DFT results

Compound, Case, Functional, Remark, Result
unmodified AlN (10-10) surface, "ordered monolayer of the carboxylic acid C7H5F9O2 (R-COOH → RCOO* + H*, R = 1H,1H,2H,2H-perfluorohexyl, H* on a surface anion), 2.59 molecules per square nanometre, with 2 in the computational cell", r²SCAN+rVV10 on rev-vdW-DF2 geometries, not checked against measurements, monolayer formation energy per molecule from the uncoated substrate and the vapor (negative values favorable) -5.38 eV
interstitial fluorine just below the silicon-terminated (112) surface of tetragonal WSi2, "weakest-bound F at 9.7 atoms/nm² (8/cell), most stable subsurface site at depth ≤ 2.15 Å, others still adsorbed", r²SCAN+rVV10 on rescaled rev-vdW-DF2 geometries, "the same calculation in rev-vdW-DF2 missed its lab check on pure metals; a host atom moved far off its site; metastable, as a structure with a displaced host atom lies lower; reference state: metastable, as a structure with another adatom moved lies lower", energy relative to the adsorbed state F* 2.94 eV
β-Si3N4(0001) with NH2 and NH coverages of 6.0 and 6.0 nm⁻², "band of the twist of NH2 bonded to Hf and Si (mixed with the rock of NH2 bonded to Hf and Si; the lower in wavenumber of 2 such; one mode per cell) at the reacting site before the step N-HfCl2(NH2)* + NH3 → N-HfCl(NH2)2* + HCl (earlier: HfCl4 binds at N-H and loses Cl as HCl, then NH3 replaces the grafted group's Cl with NH2, releasing HCl), A_cell = 1.5 nm²", rev-vdW-DF2, not checked against measurements, IR intensity per cell with the field normal to the surface 0.7 km/mol
Si3Ge (P-4m2) with a substitutional Tl concentration of 3.8×10²⁰/cm³ (3.12% of Ge lattice sites), "neutral dopants arranged periodically in an ordered alloy, fixed undoped r2SCAN cell, without spin-orbit interaction", LAK on r²SCAN geometries, not checked against measurements, rigid-band E_V − E_F of the undoped host at the same hole density 0.182 eV; Fermi-level density of states N(E_F) for the same number of holes in rigid host bands 3.4e+21 per eV per cm³